Calculated properties

Ta₂Sn₂S₇Se (space group P3m1) was studied in HSE06+D3(BJ), where its bulk elastic modulus equals 51 GPa. ZrCu₂Sn (space group Fm3̄m) was studied in vdW-DF-C09, where its bulk elastic modulus equals 136 GPa. Ta₂ZnGa₃ (space group R3̄m) was studied in DFT-PBEsol, where its bulk elastic modulus equals 168 GPa. Within DFT-PBEsol, BaAuZn2Si (space group I4mm) is found to have a bulk elastic modulus of 73 GPa. Ag₂InAlO₄ (space group P3̄m1) was studied in DFT-PBEsol, where its bulk elastic modulus equals 142 GPa. Mn₂GaB₆ (space group R3̄m) was studied in DFT-PBEsol, where its bulk elastic modulus equals 208 GPa. CoPdAs (space group F4̄3m) was studied in PET-OMat-S (machine-learned potential), where its bulk elastic modulus equals 136 GPa. Within PET-MAD-S 1.6 (machine-learned potential), CdZn₄Te₄S (space group I4̄) is found to have a bulk elastic modulus of 49 GPa. Within DFT-PBEsol, TiPd₂Zn (space group I4/mmm) is found to have a bulk elastic modulus of 180 GPa. Within DFT (LDA), CuGaSnTe4 (space group I-4) is found to have a bulk elastic modulus of 36 GPa. AgGa₂AsTe₂ (space group I4̄m2) was studied in DFT-PBEsol, where its bulk elastic modulus equals 54 GPa. wurtzite SiC (starting prototype: wurtzite) was studied in DFT-PBEsol, where its bulk elastic modulus equals 222 GPa. When SiC (phase not stated) is measured, the bulk modulus is 221 GPa. Within MACE-MPA-0 (machine-learned potential), Ag2CdZrO4 (space group I-4) is found to have a bulk elastic modulus of 65 GPa. tetragonal MgF₂ was studied in DFT-r2SCAN, where its bulk elastic modulus equals 110 GPa. When it is measured, the bulk modulus is 100.93 GPa (rutile, polycrystal, 298 K, adiabatic, ultrasonic pulse). Pb₂HgSnSe₄ (space group P2/m) was studied in PET-OMAD-S (machine-learned potential), where its bulk elastic modulus equals 53 GPa. Within DFT-PBEsol, WTi₃C₄ (space group Amm2) is found to have a bulk elastic modulus of 193 GPa.